Simulation summary

- orthorhombic Al<sub>3</sub>BC (Pnma, No. 62): DFT (r2SCAN) bulk modulus 152 GPa